DFT results

the aqueous cleavage of the Si-C bond of Si(OSiH3)(OH)2-CH3 (a cluster model of a low-k organosilicate) by F⁻, 3 further explicit waters, etchant at 1 mol/L, associative path by r2SCAN-D4/SMD//B3LYP-D4 (remark: this method missed its lab check; the change with temperature is unreliable) -> common logarithm of the transition-state theory (TST) rate per bond per second in 1 molar etchant at 80 °C -11.2
cyclo[CH(SiH3)CHCHCHCH]* -> (Cp)* + SiH3* on Si-terminated NiSi2(111) by r2SCAN+rVV10//rev-vdW-DF2 (remark: not checked against measurements) -> reaction energy with each species adsorbed separately -0.18 eV
bare W(110), reaction Mo(NtBu)2(NMe2)2 → Mo(NtBu)(NMe2)2* + NtBu* (Mo(NtBu)2(NMe2)2 = bis(tert-butylimido)bis(dimethylamido)molybdenum) at a full inhibitor layer of butylphosphonic acid (bound by BuPO3H2 → PC4H10O3* + ½ H2; 5.4 per nm²), 1.48 nm² cell by optB88-vdW//r2SCAN+rVV10 (remark: not checked against measurements; a structure isn't fully relaxed; a surface atom is drawn up, over an unknown barrier; its electronic state is in doubt; the inhibitors move aside, over an unknown barrier; the top may be a constrained point on the way into the layer) -> ΔE‡ relative to the separated reactants 10.09 eV, change in transition-state energy due to the inhibitor (inhibited − uninhibited, most favorable site on each) 14.58 eV
ZnInGaO4 in #160, gold substitutional on indium by DD-RSH-CAM -> emission bandwidth at 300 K for electron capture by a center of charge +2 0.79 eV
an isolated pair of neutral Te atoms, lowest electronic state found, spin-unrestricted by scalar-relativistic r2SCAN -> ⟨S^2⟩ at 1.4 Å separation 2.01, ⟨S^2⟩ at 1.5 Å separation 2.01, ⟨S^2⟩ at 1.6 Å separation 2.01, ⟨S^2⟩ at 1.8 Å separation 2.01, ⟨S^2⟩ at 2 Å separation 2.01, ⟨S^2⟩ at 2.2 Å separation 2.01
N vacancy near the interface of SiO2 on Si3N4, 6.2 Å into the amorphous Si3N4 from interface 2, at a site bonded to 3 Si by HSE06 (remark: one site in one model; a nearby site is lower; a lower state of another sort isn't counted; this method missed its lab check) -> defect level (+1/0) above EV of a-Si3N4 1.76 eV, energy from the +1/0 transition level up to the amorphous Si3N4 CBM 2.68 eV, defect level (+1/0) above EV of a-SiO2 4.10 eV, energy from the +1/0 transition level up to the amorphous SiO2 CBM 3.37 eV
one Pd atom on free-standing monolayer InSe with one Se vacancy in the upper face by r2SCAN+rVV10 (remark: not checked against measurements) -> trans-sheet penetration energy barrier measured from the deepest adsorption or binding site 2.25 eV
amorphous Si3N4 with 4.3 NH2 and 4.3 NH per nm², reaction N-H* + Ru(PhEt)(Et-chd) → N-Ru(Et-chd)(PhEt·H)* (Ru(PhEt)(Et-chd) = (1-ethyl-1,4-cyclohexadiene)(ethylbenzene)ruthenium) at a full inhibitor layer of butanal (bound by butanal → C4H8O*; 0.9 per nm²), 1.16 nm² cell, gas at 10 Pa by transition-state theory on optB88-vdW//r2SCAN+rVV10 (remark: not checked against measurements; an unconfirmed saddle; its edge-sharing tetrahedra may be unusually reactive; one patch of a glass that a learned potential made; the slab has a lower form; with estimated vibrations) -> log10 of the first-order rate constant for reaction of the adsorbed species, in s⁻¹, at 250 °C -5.7
single Cl atom adsorbed on free-standing puckered SnS monolayer by HSE06 (remark: one charge is never the lowest in HSE06 (negative U); such values missed their lab check) -> (+1/0) charge transition level above the VBM 0.97 eV, (+1/0) charge transition level below the CBM 1.26 eV, (+1/0) transition level referenced to vacuum -4.24 eV, (0/−1) charge transition level above the VBM 0.83 eV, (0/−1) charge transition level below the CBM 1.40 eV, (0/-1) transition level referenced to vacuum -4.38 eV
rutile TiO2 with 1 Zr for Ti in 8 formula units, (110) film at +2% biaxial strain, space group Cm, the ideal rutile cell's axes a ≤ b by r2SCAN+rVV10 (remark: this method missed its lab check; functionals disagree on how polar it is; for one orientation of the dopants; the cell is polar, so this may be a frozen ferroelectric's response; its symmetry isn't settled; r2SCAN+rVV10 missed a lab check of how strain shifts anatase's soft mode; undoped rutile TiO2 comes out much too soft) -> a-axis soft-mode frequency 14 cm^-1, soft-mode frequency along the b axis 14 cm^-1, soft-mode frequency ωs in the c direction 14 cm^-1, ratio of the soft-mode dielectric strength to the ionic permittivity along a 0.33, fraction of the b-axis ionic permittivity due to the soft mode 0.33, c-axis soft-mode contribution normalized to the c-axis ionic dielectric constant 0.75
non-crystalline TiSi, melt-quenched by PBEsol (remark: a learned potential made the glass) -> typical spacing between each silicon atom and the closest other silicon atom 2.43 Å, characteristic distance from Si to its nearest Ti neighbour 2.51 Å, typical spacing between each titanium atom and the closest other titanium atom 2.84 Å
Pr-doped m-HfO2 (P21/c), 6.25 cat% Pr, with 1.56% compensating O vacancies, stress-free, one quasi-random Hf30Pr2O63 cell by LDA (remark: not checked against measurements) -> one third of the trace of the optical dielectric tensor 4.96
C in Fd-3m, Se on C's site by DD-RSH-CAM -> (+2/+1) charge transition level above the VBM 3.07 eV, (+2/+1) charge transition level below the CBM 2.48 eV, (+1/0) charge transition level above the VBM 4.04 eV, (+1/0) charge transition level below the CBM 1.51 eV, (0/−1) charge transition level above the VBM 5.26 eV, (0/−1) charge transition level below the CBM 0.30 eV
amorphous InGaZnO_x (In/Ga/Zn molar ratio 1/2/1), Ga atom (bonded to 4 O; to 5 O without the defect; 3.68 Å from the defect) at interstitial H (charge -1; as a hydroxyl; nearest metals Ga at 2.3 Å, Zn at 2.3 Å, In at 2.6 Å, Ga at 2.8 Å and Ga at 3.0 Å) by LAK on r2SCAN geometries (remark: such values missed their lab check; a learned potential made the glass; it may ionize in a larger cell; metals trap two of the electrons, and in HSE06 such forms are almost never as stable as charge +1) -> ⁷¹Ga NMR quadrupolar coupling parameter C_Q 15.8 MHz
gaseous CH2SiH3, name: silylmethyl radical by B2GP-PLYP-D3(BJ)//ωB97X-D3(BJ) (remark: not checked against measurements) -> vertical ionization potential 9.37 eV, adiabatic ionization energy (AIE) including structural rearrangement of the cation 6.91 eV, vertical EA 0.62 eV, vertical detachment energy of the anion 1.20 eV
pristine molybdenum (110) substrate, N atom (bonded to N and O, and to 2 Mo of the surface) of intact adsorbed N2O, coverage 0.89 per nm² by r2SCAN ΔSCF on r2SCAN+rVV10 geometries (remark: at best metastable, as a reacted form is lower) -> N 1s BE (vs. EF, one-point calibration to experiment) 399.82 eV
YCu2Si2 in I4/mmm, r2SCAN structure by LAK -> mean Fermi velocity vF 8.25 ×10⁵ m/s
Li/Hf co-substituted wurtzite AlN with cation-site fractions of 4.17% Li and 8.33% Hf, stress-free, one quasi-random Al42Hf4Li2N48 cell by LDA (remark: the same calculation in HSE06 missed its lab check) -> calculated band gap Eg (counting any defect levels) 3.0 eV
the gas-phase reaction HfCp2Cl2 + SiH(NH2)3 → HfHCp2Cl + SiCl(NH2)3, second reactant: a molecular model of a hydride on nitride; surface modeled: silicon nitride by transition-state theory with Eckart tunneling on PBE0-D3(BJ)//ωB97X-D3(BJ) (remark: not checked against measurements) -> log₁₀[k∞(100 °C)/(cm³ molec⁻¹ s⁻¹)] -27.3, log₁₀[k∞(200 °C)/(cm³ molec⁻¹ s⁻¹)] -25.0, log₁₀[k∞(300 °C)/(cm³ molec⁻¹ s⁻¹)] -23.5, log₁₀[k∞(400 °C)/(cm³ molec⁻¹ s⁻¹)] -22.4
gaseous InMe(SiH3), name: methyl(silyl)indium by ωB97M-V without VV10//ωB97X-D3(BJ) (remark: not checked against measurements) -> mean electronic polarisability at zero frequency 14.7 Å3
AlCl3 adsorbed on α-cristobalite SiO2(101) with 4.9 Si-H per nm², coverage 0.61 per nm², intact by r2SCAN+rVV10 (remark: not checked against measurements) -> E_ads (vs. ½ Al2Cl6) -0.25 eV
lone Cr atom on free-standing defective graphene with a two-atom vacancy, where it lands by r2SCAN+rVV10 -> Bader charge of Cr 1.34 e, Hirshfeld spin moment of Cr 2.40 Bohr magnetons, M_tot 2 Bohr magnetons, minimum Cr–C separation 1.99 Å
zinc-blende Si0.5Ge0.5 in #216, rhenium substitutional on silicon, an ordered alloy, net spin 1 μB at charge 0 and 0 μB at charge -1 by HSE06 -> mass-weighted structural difference ΔQ = (Σ mi ΔR_i²)^½ between charge states 0 and -1 0.77 amu^½ Å, maximum displacement of any atom between the q = 0 and q = -1 geometries 0.03 Å
C at the (21-31) twin boundary in hcp Ru, interstitial, 3.21 solute atoms per nm² by PBEsol + Landauer transport (remark: the same calculation in r2SCAN missed its lab check on pure metals' clean boundaries; may not be converged) -> change in specific resistance relative to the clean grain boundary -0.051 fΩ m², resistance-area product 0.716 fΩ m², mean electron reflection probability 51.9 %, Landauer–Büttiker conductance per unit area 0.7250 ×10¹⁵ S/m²